DFT results

Al<sub>4</sub>AsP<sub>3</sub> [#215] by PBE => harmonic mean of the directional hole effective masses 0.320 m₀